Crystal, Space group, Method, Result
Pd2Si3, P63/mmc, r2SCAN+rVV10, density of states within about 0.2 eV of the Fermi energy 0.248 states/eV per atom
MnOSc2, R3m, GGA-PBEsol, density of states within about 0.2 eV of the Fermi energy 0.669 states/eV per atom; mean magnitude of the group velocity on the Fermi surface 2.856 10⁵ m/s; spin polarization around the Fermi energy -22.35 %; G_Hill 62.51 GPa; polycrystalline Young's modulus (Hill) 156.0 GPa; C11 197.3 GPa